First-principles data

crystal  space group  system  theory  remark  result  experiment
LaAu  Cmcm  point defect Y_La, 1/12 substitution  vdW-DF-C09  doubtful: it includes the strain energy of another functional's geometry  substitution energy -0.18 eV  -
Li3AgCl4  Pm-3m  -  DFT (PBE)  doubtful: it includes the strain energy of another functional's geometry  ΔE_mix vs. Fm-3m LiCl and Fm-3m AgCl 28.98 meV atom⁻¹  -
Sn2GeSiO8  Cmm2  point defect Vac_Sn^{0} (site 1 of 2), supercell size: 24 atoms  TPSS  -  net spin magnetization integrated over the cell 3.994 μB; maximum atom-resolved spin moment 0.478 μB  -
MoSSe  Pnma  point defect Se_S^{0}, 24-atom cell, μi = μi(pure element)  optB88-vdW  doubtful: it includes the strain energy of another functional's geometry  formation energy E_f 0.74 eV  -
low cristobalite (silicon(IV) oxide)  -  (001)-oriented surface, 21.1 Å slab  DFT (r2SCAN)  -  surface energy γ 2.21 J m-2  SiO2 (phase not stated): mean surface energy 0.287 J/m²
Hf2ZrS2Se4  -  Nb substituting for Hf (next to 1 S and 5 Se) in a sheet, 1 in 6  DFT (PBE)  -  theoretical maximum gap around the Fermi energy 0.232 eV; theoretical highest occupied to lowest unoccupied eigenvalue gap 0.000 eV  -
Zn2Cd2S3Se  Amm2  -  PBE+D3  -  maximum phonon frequency at Γ (simulation cell) 304.3 cm-1  -
Zn3Se2S  Imm2  -  DFT (PBE)  -  enthalpy of formation -0.73 eV/atom  -
ordered Ge0.3Si0.7  Cm  point defect Sn_Ge (site 1 of 3), 1/9 substitution  GFN1-xTB (tight binding)  -  theoretical maximum gap around the Fermi energy 0.364 eV; theoretical highest occupied to lowest unoccupied eigenvalue gap 0.364 eV  Ge0.3Si0.7 (alloy, amorphous): optical gap 1.5 eV (film, hydrogenated (a-SiGe:H), Tauc plot)
B2 nickel monoaluminide (110)  Pm-3m  18.2 Å slab  DFT (PBEsol)  -  surface energy γ 1.84 J m-2  -
InAlSb2  R3m  (11-20) surface, 9.1 Å film  PET-MAD-S 1.6 (machine-learned potential)  -  surface energy γ 0.53 J m-2  -
bronze-phase titanium(IV) oxide  -  -  hybrid DFT (HSE06)  -  theoretical Eg^dir 4.591 eV  TiO2 (anatase, I41/amd): smallest direct gap 3.5 eV
Al3PAs2  P3m1  -  optB88-vdW  -  theoretical Eg^dir 2.049 eV  -
ilmenite-type MgGeO3  R-3  (0001) surface, 13.9 Å film  DFT (LDA)  doubtful: it includes the strain energy of another functional's geometry  surface energy γ 1.31 J m-2  -
Ti5NiBSi2  Amm2  -  DFT (LDA)  -  enthalpy of formation -0.68 eV/atom  -
4H-stannic sulfide  P63mc  free-standing 2D crystal, 3-layer slab  TPSS  -  ionization potential (IP) 6.73 eV  SnS2 (P-3m1): ionisation energy 6.44 eV (single crystal, 300 K, slight surface contamination, possible band bending, XPS)